- WNi4 [I4/m], neutral Ni vacancy, Ni-rich: r2SCAN formation energy 1.87 eV
- Fr2BeH4 [Pnma], neutral francium-site vacancy, site 4c at 0.01 0.25 0.18, Fr-rich: r2SCAN formation energy 3.23 eV